{"compound": "amorphous InGaZnO₄ (a-InGaZnO₄)", "system": "O atom (bonded to 1 In, 2 Ga and 1 Zn; 3.29 Å from the defect) at an O vacancy holding one H (charge -1; as H on metal; the missing O was bonded to 1 In, 1 Ga and 1 Zn; nearest metals Ga at 1.8 Å, Zn at 2.1 Å, In at 2.6 Å, Zn at 2.7 Å and Zn at 3.3 Å)", "method": "r²SCAN", "remark": "such values missed their lab check; a learned potential made the glass; it may ionize in a larger cell; metals trap two of the electrons, and in HSE06 such forms are almost never as stable as charge +1; includes a lasting rearrangement of the glass", "¹⁷O quadrupole coupling C_Q (eQV_zz/h) [MHz]": -2.60, "electric-field-gradient (EFG) asymmetry η": 0.66}
{"compound": "the gas-phase dissociative ionization e⁻ + Ge(NMe2)2 → Ge(NMe2)⁺ + NMe2 + 2 e⁻", "method": "r²SCAN-D4//ωB97X-D3(BJ)", "remark": "not checked against measurements", "reaction threshold energy from thermochemistry at 0 K [eV]": 9.26}
{"compound": "an isolated pair of neutral Ar atoms", "system": "lowest electronic state found, classical scattering by the repulsive part of the potential, by centre-of-mass energy", "method": "scalar-relativistic MP2", "remark": "the same calculation in r2SCAN missed its lab check on noble gases' repulsion below 80 eV; less sure, as one determinant describes the pair poorly", "σ_m at 100 eV [Å²]": 3.74, "σ_m at 300 eV [Å²]": 2.06, "σ_m at 1000 eV [Å²]": 0.895, "σ_m at 3000 eV [Å²]": 0.384}
{"compound": "CH₃C(CH)O* → CH₃CCH* + O* on Al/Rh-terminated RhAl(110)", "method": "r²SCAN+rVV10//rev-vdW-DF2", "remark": "the same calculation in rev-vdW-DF2 missed its lab check", "transition-state energy relative to the adsorbed reactant [eV]": 0.91}
{"compound": "H-Si(111) surface with each top Si atom singly terminated", "system": "etch step (*Si)GeH2F + HCl(g) → *SiH + GeH2ClF(g) (HCl breaking the last Ge-Si back bond), cell area 1.15 nm²", "method": "transition-state theory on RPBE//r²SCAN+rVV10", "remark": "r2SCAN+rVV10 missed its lab check on barriers", "log10 of the elementary-step rate per free surface site in s⁻¹ from the gas at p = 1 Torr and T = 25 °C": -26.2, "log10 of the elementary-step rate per free surface site in s⁻¹ from the gas at p = 1 Torr and T = 250 °C": -14.0, "log10 of the elementary-step rate per free surface site in s⁻¹ from the gas at p = 1 Torr and T = 600 °C": -7.4}
{"compound": "Cu(111) (clean surface)", "system": "(cyclopentadienyl)tris(dimethylamido)hafnium adsorbed on a full inhibitor layer of benzenethiol (bound by PhSH → C6H5S* + ½ H2; 5.4 per nm²), surface cell area 1.48 nm²", "method": "transition-state theory on optB88-vdW//r²SCAN+rVV10", "remark": "not checked against measurements; with estimated vibrations", "log10 of the molecular desorption rate constant in s⁻¹ at 150 °C": 9.8, "log10 of the molecular desorption rate constant in s⁻¹ at 250 °C": 11.6, "log10 of the molecular desorption rate constant in s⁻¹ at 350 °C": 12.8}
{"compound": "non-crystalline Al₃O₃N", "system": "reaction Al-N + H2O → Al-OH + H-N of one molecule with one Al-N bond, at one 1.78 Å bond picked as typical, with the attacked Al bonded to 2 O and 2 N, and the leaving N to 4 Al at angles of 94°, 110° and 116° to the bond, in the product", "method": "r²SCAN+rVV10", "remark": "a learned potential made the glass; other bonds change too; the attacked bond doesn't fully break", "net charge on the attacked Al by Bader partitioning [e]": 2.47, "q_Bader(leaving N) [e]": -1.99, "Bader charge of the oxygen from the molecule [e]": -1.52, "transferred-H Bader charge [e]": 0.38}
{"compound": "clean NiAl(110) surface", "system": "surface Al atom (bonded to 6 Ni and 4 Al, and to I of the adsorbate; level with the adsorbate-free surface's top heavy atom; one of 2 alike) beside reacted TiI4 (split into I3Ti (on Ni) and I (on Al and Ni)), coverage = 1.08/nm2", "method": "PBEsol ΔSCF on r²SCAN+rVV10 geometries", "remark": "its lab check passed, but had no case like this; its calibration, in a metal, may not carry over; other products may be lower", "Al 2p3/2 core-electron binding energy (CEBE) from E_F on a scale anchored to one measured line [eV]": 72.69}
{"compound": "zirconium(IV) oxide", "space_group": "Pca2₁", "system": "Mgᵢ, growth conditions chosen to minimise the dopant's formation energy, Mg chemical potential -0.58 eV referenced to the element", "method": "r²SCAN with HSE06 band edges", "remark": "a lower state may be missing; not checked against measurements", "charge-state +2 formation energy (E_F at the VB maximum) [eV]": -4.82, "charge-state 0 formation energy (E_F at the VB maximum) [eV]": 4.46, "defect formation energy E^f for a mid-gap Fermi level [eV]": 0.67}
{"compound": "freestanding (100)-oriented monoclinic HfO₂ (P21/c) thin film with a thickness of 6 cation layers", "system": "1 added O (peroxo) per side per 27 Å² cell", "method": "one-shot HSE06 on r²SCAN+rVV10 orbitals and geometries", "remark": "not checked against measurements", "E_surf (mean of both faces, relative to the crystal and free O2 at 0 K) [J/m^2]": 2.21, "E − E_ref (ref.: bulk monoclinic P21/c with isolated O₂ at 0 K) [meV per cation]": 625.1, "E_ads per O bound as peroxide (vs. bare film + O₂, negative if favorable) [eV]": 0.651, "ΔIP vs. bare film (bulk VBM reference, mean of both surfaces) [eV]": 0.66}
{"compound": "amorphous In-Zn oxide (In:Zn = 1:5)", "system": "O atom (bonded to 2 In and 2 Zn; 2.83 Å from the defect) at interstitial H (charge +1; as a hydroxyl; nearest metals Zn at 2.4 Å, Zn at 2.5 Å, Zn at 2.6 Å, Zn at 2.6 Å and Zn at 2.7 Å)", "method": "LAK on r²SCAN geometries", "remark": "such values missed their lab check; a learned potential made the glass; includes a lasting rearrangement of the glass", "¹⁷O quadrupole coupling C_Q (eQV_zz/h) [MHz]": 3.57}
{"compound": "silanol-terminated SiO₂ (α-cristobalite, (101) face) with 4.9 single ≡Si–OH sites per nm²", "system": "C atom (in C9H17HfN2O3; bonded to 2 H, N and O) of the adsorbed product of the step O-Hf(C5H5)(NMe2)2* + O3 → O-Hf(C5H5)(NMe2)(NMeCH2-OOOH)* (earlier: HfCp(NMe2)3 binds at O-H and loses NMe2 as HNMe2), coverage = 0.61/nm2", "method": "HSE06 ΔSCF on r²SCAN+rVV10 geometries", "remark": "not checked against measurements; the product may have lower forms", "carbon 1s binding energy relative to that of C bonded to 3 H and one N in cyclopentadienyl tris(dimethylamino)hafnium vapour [eV]": 2.09}